Simulation summary

Co1 Fe5 Hf4 Mn2 [C2/m] by r²SCAN (remark: doubtful) => energy of mixing from Hf2MnCo3 and Hf2MnFe3 in the R-3m structure -14.09 meV/atom
La2 Pd1 Si3 [P6/mmm], lead on the silicon site (PbSi), 1-in-12 replacement by PBEsol => substitution energy 1.5 eV
Ge1 O4 V1 [I4_1md] by SCAN => volume 10 Å³/atom
Au1 Fe1 Ga2 Rh4 [P4/mmm], neutral rhodium antisite on the gallium site (RhGa) (next to 4 Fe and 8 Rh), periodic cell with 32 atoms by r²SCAN-L (remark: doubtful) => net spin moment of the cell 17.99 μB
Rb (elemental rubidium) [I4/mmm], (0 0 1) facet, t_film = 16.0 Å by LDA+SOC (remark: doubtful) => density of states within about 0.2 eV of the Fermi level 1.091 states/eV per atom
CoPdNi2 [P-6m2], (11-20) surface, 5.1 Å film by PBEsol => density of states within about 0.2 eV of the Fermi level 1.355 states/eV per atom, spin polarisation near the Fermi level -78.64 %, largest spin moment on one atom 1.966 μB
Mo1 Ta1 [I4/mmm], (1 1 0) facet, t_film = 14.4 Å by EAM (force field) => surface energy 2.5 J/m2
Al2 Cu1 Pt1 Ru2 [Cmmm], (0 1 0) facet, t_film = 12.6 Å by BLYP => work function 4.3 eV
VB3 [C2/m], neutral V vacancy, 24-atom cell by HSE06 => density of states within about 0.4 eV of the Fermi level 0.177 states/eV per atom
Al2B3P4As [R3m], (11-20) surface, 3.5 Å film by r²SCAN => electron affinity 4.4 eV
Fe1 Ge1 Mn2 [P4/mmm], vanadium on the manganese site, 1-in-16 replacement by r²SCAN (remark: doubtful: it relaxed to a cell whose proportions differ from the given one's by over 8%) => substitution energy -0.2 eV
Au1 S4 V2 [Imm2], (1 0 0) facet, t_film = 4.7 Å by WC => density of states within about 0.2 eV of the Fermi level 0.687 states/eV per atom
InBr3 (indium tribromide) [C2/m], two-dimensional structure, 1 layer thick by HSE06+D3 => cleavage energy 0.1 J/m2
Ca3 Lu4 O9 [R3] by PBEsol => static permittivity 17
Cd5 S2 Se3 [R3m], (11-20) facet, t_film = 8.5 Å by vdW-DF3-opt2 => calculated smallest direct gap 1.323 eV
MoIrAl, (001) film, about 11 Å thick ({10-10} on the underlying hexagonal axes), with Ru for the outermost Al by PBEsol => net moment 0.1 μB/atom